With r2SCAN on PBEsol geometries, we obtain for C on an interstitial site at the 1/2⟨111⟩ dislocation of screw character in Ta (tantalum) [Im$\bar{3}$m, #229] (Burgers vector 1/2⟨111⟩, line along ⟨111⟩, one defect per 8.5 Å of line) (remark: this method missed its lab check) a defect–dislocation interaction energy, with attraction counted as positive of 0.41 eV.

Calculations on the gas-phase reaction TeCl(OMe) → TeCl + OMe with CCSD(T)//PBE0-D3(BJ) (remark: not checked against measurements; spin-orbit coupling is treated only roughly) yield a DH_298 (bond dissociation enthalpy) of 222.4 kJ mol⁻¹.

With rev-vdW-DF2, we obtain for CH$_{2}$CO* → CH$_{2}$* + CO* on Si-terminated CoSi$_{2}$(111) a breaking C–C bond length in the transition state of 2.45 Å, a ν$_{imag}$ of the transition state (magnitude, slab frozen) of 113 cm^-1, a Q$_{ads}$^TS (Bader, net) of -1.45 e and a zero-point energy contribution to the forward activation barrier of -0.07 eV.

With a mean-field microkinetic model on r2SCAN+rVV10//rev-vdW-DF2 (worse than guessing on published processes), we obtain for thermal ALD of Rh on Rh(211) using Rh(C$_{2}$H$_{4}$)$_{2}$(acac) and HCOOH (doses: 10 Pa for 2 s then 100 Pa for 10 s, with 5 s purges, acac: acetylacetonate) (remark: this model missed its lab check; every site acts as a step edge in the model; the model has no sink for the precursor's carbon, so any that stays limits growth; the slab's lower magnetic state isn't used; self-limited growth) a net per-cycle Rh growth at 400 °C of 1.9 atoms/nm².

With transition-state theory on optB88-vdW//r2SCAN+rVV10, we obtain for the reaction O-[C3H9Si]* + HfCl4 → O-HfCl3* + [C3H9Si]Cl at a full inhibitor layer of (dimethylamino)trimethylsilane (bound by SiMe3(NMe2) + H* → SiC3H9* + C2H7N; 2.8 per nm²) on amorphous SiO$_{2}$ with 4.1 OH/nm² (1.45 nm² cell, gas at 10 Pa) (remark: not checked against measurements; one patch of a glass that a learned potential made; the slab has a lower form; with estimated vibrations) a log10 of the net rate per site in s⁻¹ at 150 °C, ignoring competing reactions of -11.5, a log10 of the net rate per site in s⁻¹ at 250 °C, ignoring competing reactions of -9.5 and a log10 of the net rate per site in s⁻¹ at 350 °C, ignoring competing reactions of -8.2.

Calculations on an H atom (neighbours Zn at 1.68 Å (which has 4 O), Ga at 1.70 Å (4 O); nearest O at 2.47 and 2.51 Å) at interstitial H (charge -1; as H on metal; nearest metals Zn at 1.7 Å, Ga at 1.7 Å, Zn at 2.9 Å, Zn at 3.0 Å and In at 3.3 Å) in amorphous In-Ga-Zn oxide (In:Ga:Zn = 1:1:2) with r2SCAN (remark: such values missed their lab check, which had only other elements; a learned potential made the glass; usually not the lowest form at this charge; includes a lasting rearrangement of the glass) yield a ²H quadrupolar coupling constant (C_Q) of 0.047 MHz and a quadrupolar asymmetry of 0.86.

Calculations on nonpolar orthorhombic Pbcn HfO$_{2}$ co-doped with 3.12% V on the cation sublattice and 1.56% N on the anion sublattice (stress-free, one quasi-random Hf31VO63N cell) with LDA (remark: not checked against measurements) yield an energy relative to the polar orthorhombic Pca2_1 phase of 107.7 meV per formula unit.

Calculations on the reaction PH3(g) → PH2* + H* (dissociative adsorption; PH2 goes to the Si atom and H to the Sn atom) at the two atoms of one dimer (bare Si and bare Sn) on clean silicon (001) surface with a 2×1 reconstruction (2.36 nm² cell) with HSE06-D3(BJ)//r2SCAN+rVV10 (remark: not checked against measurements) yield a pre-reaction adsorption energy, negative when bound of -1.54 eV, a ΔE$_{rxn}$ from the separated reactants to the product of -1.64 eV and a ΔE$_{rxn}$ from the separated reactants to the product, at the most favourable site found of -1.71 eV.